According to HISS, Ag at the Ge position (Ag_{Ge}) in rutile GeO2 (space group P4_2/mnm, #136) (net spin 0 μB at charge +1 and 1 μB at charge 0, in a metastable form at charge +1) (remark: this method missed its lab check) has an E(0/+) - E_VBM of 1.12 eV and a donor ionization energy (0/+) of 3.92 eV.